Calculated properties

- gaseous YO, name: yttrium monoxide: ωB97M-V//ωB97X-D3(BJ) cation relaxation energy (E_relaxed − E_neutral geometry) -0.06 eV, ΔE_relax (anion, neutral geometry → anion geometry) -0.03 eV
- gaseous SiEt(OMe)2, name: ethyldimethoxosilicon: ωB97M-V//ωB97X-D3(BJ) cation relaxation energy (E_relaxed − E_neutral geometry) -1.37 eV, ΔE_relax (anion, neutral geometry → anion geometry) -0.76 eV
- gaseous AsH(NMe2), name: (dimethylamido)hydridoarsenic: ωB97M-V//ωB97X-D3(BJ) cation relaxation energy (E_relaxed − E_neutral geometry) -0.23 eV, ΔE_relax (anion, neutral geometry → anion geometry) -0.51 eV
- gaseous TaCl4(OSiMe3), name: tetrachloro(trimethylsiloxo)tantalum: ωB97M-V//ωB97X-D3(BJ) change in cation energy upon optimization from the neutral structure to loosely bound fragments -1.29 eV, ΔE_relax (anion, neutral geometry → anion geometry) -0.33 eV
- gaseous RhF5, name: rhodium pentafluoride: ωB97M-V//ωB97X-D3(BJ) cation relaxation energy (E_relaxed − E_neutral geometry) -0.23 eV, ΔE_relax (anion, neutral geometry → anion geometry) -0.50 eV
- gaseous MoCp2F2, name: bis(cyclopentadienyl)difluoromolybdenum: ωB97M-V//ωB97X-D3(BJ) cation relaxation energy (E_relaxed − E_neutral geometry) -0.35 eV
- gaseous CuCl(C2H4), name: chloro(ethylene)copper: ωB97M-V//ωB97X-D3(BJ) cation relaxation energy (E_relaxed − E_neutral geometry) -0.06 eV, ΔE_relax (anion, neutral geometry → anion geometry) -0.26 eV
- gaseous PhPO3H2, name: phenylphosphonic acid: ωB97M-V//ωB97X-D3(BJ) cation relaxation energy (E_relaxed − E_neutral geometry) -0.24 eV
- gaseous Sc(MeCp)3, name: tris(methylcyclopentadienyl)scandium: ωB97M-V//ωB97X-D3(BJ) cation relaxation energy (E_relaxed − E_neutral geometry) -0.16 eV, ΔE_relax (anion, neutral geometry → anion geometry) -0.19 eV
- gaseous HfCl3(NMe2), name: trichloro(dimethylamido)hafnium: ωB97M-V//ωB97X-D3(BJ) cation relaxation energy (E_relaxed − E_neutral geometry) -0.55 eV
- gaseous SiMe3F, name: fluorotrimethylsilane: ωB97M-V//ωB97X-D3(BJ) cation relaxation energy (E_relaxed − E_neutral geometry) -0.94 eV
- gaseous MnCp2, name: bis(cyclopentadienyl)manganese: ωB97M-V//ωB97X-D3(BJ) (remark: a ground state's spin is unsure) cation relaxation energy (E_relaxed − E_neutral geometry) 0.00 eV, ΔE_relax (anion, neutral geometry → anion geometry) -0.12 eV
- gaseous AlBr3(thf), name: tribromo(tetrahydrofuran)aluminium: ωB97M-V//ωB97X-D3(BJ) cation relaxation energy (E_relaxed − E_neutral geometry) -0.74 eV
- gaseous AcOMe, name: methyl acetate: ωB97M-V//ωB97X-D3(BJ) cation relaxation energy (E_relaxed − E_neutral geometry) -0.34 eV
- gaseous Al(iPr)Cl, name: chloro(isopropyl)aluminium: ωB97M-V//ωB97X-D3(BJ) cation relaxation energy (E_relaxed − E_neutral geometry) -0.77 eV, ΔE_relax (anion, neutral geometry → anion geometry) -0.36 eV
- gaseous SiCl2(NHMe2), name: dichloro(dimethylamine)silicon: ωB97M-V//ωB97X-D3(BJ) cation relaxation energy (E_relaxed − E_neutral geometry) -0.81 eV
- gaseous GaH3(CO), name: carbonyltrihydridogallium: ωB97M-V//ωB97X-D3(BJ) cation relaxation energy (E_relaxed − E_neutral geometry) -0.95 eV
- gaseous Co(O2CH), name: (formato)cobalt: ωB97M-V//ωB97X-D3(BJ) cation relaxation energy (E_relaxed − E_neutral geometry) -0.24 eV, energy change on anion relaxation after vertical electron attachment (with structural rearrangement) -0.26 eV
- gaseous SiEtCl2, name: dichloro(ethyl)silicon: ωB97M-V//ωB97X-D3(BJ) cation relaxation energy (E_relaxed − E_neutral geometry) -1.16 eV, ΔE_relax (anion, neutral geometry → anion geometry) -0.90 eV
- gaseous Cu(OAc)2, name: bis(acetato)copper: ωB97M-V//ωB97X-D3(BJ) (remark: spin-contaminated) cation relaxation energy (E_relaxed − E_neutral geometry) -0.58 eV
- gaseous TaCl5(AsH3), name: (arsine)pentachlorotantalum: ωB97M-V//ωB97X-D3(BJ) (remark: DFT may falsely share the charge between the ion's pieces) change in cation energy upon optimization from the neutral structure to loosely bound fragments -1.13 eV
- gaseous GeF2(NH2)2, name: diaminodifluorogermane: ωB97M-V//ωB97X-D3(BJ) cation relaxation energy (E_relaxed − E_neutral geometry) -0.92 eV
- gaseous RuF(CO), name: carbonylfluororuthenium: ωB97M-V//ωB97X-D3(BJ) (remark: a ground state's spin is unsure; not a one-electron transition, so may not be a spectrum's first strong band) cation relaxation energy (E_relaxed − E_neutral geometry) -0.97 eV
- gaseous HNMe2, name: dimethylamine: ωB97M-V//ωB97X-D3(BJ) cation relaxation energy (E_relaxed − E_neutral geometry) -0.68 eV
- gaseous BClBr2, name: dibromochloroborane: ωB97M-V//ωB97X-D3(BJ) cation relaxation energy (E_relaxed − E_neutral geometry) -0.35 eV, ΔE_relax (anion, neutral geometry → anion geometry) -0.54 eV
- gaseous OsI2, name: osmium diiodide: ωB97M-V//ωB97X-D3(BJ) cation relaxation energy (E_relaxed − E_neutral geometry) -0.09 eV, ΔE_relax (anion, neutral geometry → anion geometry) -0.07 eV
- gaseous In(NEtMe)3, name: tris(ethylmethylamido)indium: ωB97M-V//ωB97X-D3(BJ) cation relaxation energy (E_relaxed − E_neutral geometry) -0.52 eV
- gaseous RuO2F, name: fluorodioxoruthenium: ωB97M-V//ωB97X-D3(BJ) (remark: a ground state's spin is unsure) cation relaxation energy (E_relaxed − E_neutral geometry) -0.07 eV
- gaseous OsCl4, name: osmium tetrachloride: ωB97M-V//ωB97X-D3(BJ) (remark: a ground state's spin is unsure) cation relaxation energy (E_relaxed − E_neutral geometry) -1.10 eV, ΔE_relax (anion, neutral geometry → anion geometry) -0.50 eV
- gaseous SnF2(OH)2, name: difluorodihydroxotin: ωB97M-V//ωB97X-D3(BJ) cation relaxation energy (E_relaxed − E_neutral geometry) -1.11 eV, ΔE_relax (anion, neutral geometry → anion geometry) -1.05 eV
- gaseous Hf(NH2)2(NMe2), name: diamido(dimethylamido)hafnium: ωB97M-V//ωB97X-D3(BJ) cation relaxation energy (E_relaxed − E_neutral geometry) -0.20 eV, ΔE_relax (anion, neutral geometry → anion geometry) -0.09 eV
- gaseous ScCl2(SMe), name: dichloro(methanethiolato)scandium: ωB97M-V//ωB97X-D3(BJ) cation relaxation energy (E_relaxed − E_neutral geometry) -0.58 eV, ΔE_relax (anion, neutral geometry → anion geometry) -0.27 eV